According to r2SCAN+rVV10, the etch step (*Si)2(*SiF)Si• + CH2F2(g) → (*Si)2(*SiF)SiF + CH2F(g) (the dangling bond taking F from CH2F2) on Si(100)-(2×1):F with one F per dimer atom (1.18 nm² cell) has a length of the new Si-F bond in the product of 1.60 Å.